When SrLaPt6P2 (P-4m2) is calculated with r2SCAN, the bulk elastic modulus is 144 GPa.

When V5O12 (C2) is calculated with r²SCAN+U, the bulk elastic modulus is 46 GPa.

When a neutral S vacancy in CdAlSbS (R3m) is calculated with r²SCAN+rVV10, the vacancy-induced Δμ_tot is 0.00 μB.

When Na4BaTi2Si10B2O30 (P-1) is calculated with HSE06, the calculated smallest direct band-gap energy Eg,dir is 5.42 eV.

We ran HSE06 on BaMgO2 (P3121) and found that its smallest vertical energy difference, up to 5 eV, between the electron band and the next band near the conduction band edge in HSE06 is 0.99 eV.

We ran r²SCANh on Ag7AuP8N16 (P-4) and found that its volume per atom is 11.0 A^3/atom.

When CuScNb7TcO21 (P1) is calculated with r2SCAN, the ρ is 5.75 g/cm^3, the decomposition energy ΔEd (compound minus competing phases) is 100 meV per atom and the cohesive energy is 6.50 eV atom⁻¹.

When Rh2Th2O7 (Fd-3m) is calculated with the study of doping limits (r²SCAN, against HSE06's band edges), the p-type Fermi level limit above Ev is -0.15 eV and the n-type doping limit (E_CBM − EF) is 1.94 eV.

We ran r²SCAN+rVV10 on In4TiS4 (P21/c) and found that its ρ is 4.39 g/cm^3, its decomposition energy ΔEd (compound minus competing phases) is 152 meV per atom and its cohesive energy is 3.79 eV atom⁻¹.

When Li6HgSi3Te2S8 (C2) is calculated with derived from HSE06, and from the study of doping limits (r²SCAN, against HSE06's band edges), the width of the Fermi-level window between the doping limits is 0.10 eV.

When Ag3V(SO4)3 (P-1) is calculated with r2SCAN (remark: the magnetic order is undecided), the magnetization M is 0.11 μB/atom.

When Cu2BeSnS4 (I-4) is calculated with r2SCAN, the magnetization M is 0.00 μB/atom.

We ran r2SCAN on Cu9Te (P4/nmm) and found that its volume per atom is 13.8 A^3/atom.

When Ba3Mo2O9 (R-3c) is calculated with r2SCAN, the volume per atom is 14.7 A^3/atom.

We ran r²SCAN, with faces that a learned potential relaxed and DFT didn't on NdZrSb (I4/mmm) and found that its E_f (5 nm NP, from slabs relaxed by MLIP, not DFT) is -0.669 eV atom⁻¹.

We ran r²SCAN+rVV10, against HSE06's band edges on P_{S} in arsenic trisulfide (Fd-3m) and found that its donor level below the CBM is 1.33 eV, its acceptor transition level relative to the valence band maximum is 1.95 eV, its ionization energy of the deepest defect level, measured from the nearer band edge is 1.33 eV, its acceptor-related emission peak energy is 1.39 eV and its defect capture barrier Eb (classical) is 0.86 eV.

When TiRh3Zn2 (P4/nmm) is calculated with r2SCAN, the formation energy is -0.74 eV atom⁻¹.

We ran r²SCAN+rVV10 on Be2TeSe (I-42d) and found that its modulus of rigidity (G) is 49 GPa and its modulus of elasticity in tension is 120 GPa.

We ran HSE06 on Cs6K2Au5Br3 (P4/mmm) and found that its calculated smallest direct band-gap energy Eg,dir is 1.56 eV and its calculated energy gap including spin-orbit interaction is 0.60 eV.

When Rb13K4CuC18O18N18 (C2) is calculated with r2SCAN, the volume per atom is 15.8 A^3/atom.

When K2SrTeI2 (Ibam) is calculated with r2SCAN, the ρ is 3.62 g/cm^3, the decomposition energy ΔEd (compound minus competing phases) is 44 meV per atom and the cohesive energy is 3.15 eV atom⁻¹.

When SrY4Si3O13 (P63) is calculated with r2SCAN, the electron self-trapping energy is 0.73 eV, the separation between the self-trapped electron level and the bottom of the conduction band is 2.77 eV and the E_CBM − E_level for an electron self-trapped on yttrium is 2.77 eV.

When LiYAlPN4 (I-4) is calculated with HSE06, the calculated energy gap is 4.66 eV.

We ran r²SCAN+rVV10 on a (0001)-oriented surface of CsScPt3 (P-3m1) and found that its E_vac − EF is 1.75 eV.

We ran r2SCAN on CdZn3In2Al2As4S4 (P1) and found that its calculated energy gap is 1.34 eV.

We ran r2SCAN on AcMo6Se8 (R-3) and found that its formation energy is -0.91 eV atom⁻¹.

We ran RPBE on TaW2Pd (P4/nmm) (compare: mixture) and found that its GGA-RPBE energy gap is 0.00 eV.

When Ge6Si6PoS23 (P1) is calculated with r²SCANh, the calculated energy gap is 2.38 eV.

When SrCu7Mn4GaGe3Se16 (P1) is calculated with HSE06, the volume per atom is 23.7 A^3/atom.

We ran band alignment in G0W0 (on r²SCAN's bands) on a (001)-oriented surface of UVO3(AsO4)(SeO4) (P-1) (atoms: as cut) and found that its E_vac − E_VBM at the G0W0 level is 9.45 eV and its electron affinity χ at the G_0W_0 level is 5.78 eV.

We ran r2SCAN on Co6NbTe3 (P21/m) and found that its ρ is 7.52 g/cm^3, its decomposition energy ΔEd (compound minus competing phases) is 266 meV per atom, its cohesive energy is 4.10 eV atom⁻¹ and its density of states at the Fermi level is 0.32 per eV per atom.

We ran HSE06 (on a learned potential's structures, which DFT didn't relax again where its forces were small, with any size correction from that potential's own relaxations, and in HSE06's lattice) on GaCrO3 (R-3) (ion: O, by: vacancy, directions: 1) (remark: here with no correction for the supercell's size) and found that its HSE06 migration energy for vacancy-mediated O diffusion along the most favorable pathway is 1.33 eV.